First-principles data

Experimentally, BiTaO4 (phase not stated) has a band gap of 2.7 eV. At the hybrid DFT (HSE06) level, BiTaO4 in No. 60 shows a calculated band gap of 4.09 eV.
According to vdW-DF-cx, TlGaSb2 in No. 115 has a lowest optical phonon at the zone centre (negative if imaginary) of 21.80 cm⁻¹.